DFT results

At the transition-state theory with Eckart tunneling on PBE0-D3(BJ)//ωB97X-D3(BJ) level, the gas-phase protolysis Zn(C2H5)2 + CH3CH(CH3)OH → Zn(CH3CH(CH3)O)(C2H5) + C2H6 (remark: the same calculation in ωB97M-V missed its lab check on rates) shows a log10 k$_{HPL}$ at 100 °C (k in cm³/molecule/s) of -22.4, a log10 k$_{HPL}$ at 200 °C (k in cm³/molecule/s) of -21.1, a log10 k$_{HPL}$ at 300 °C (k in cm³/molecule/s) of -20.2 and a log10 k$_{HPL}$ at 400 °C (k in cm³/molecule/s) of -19.6.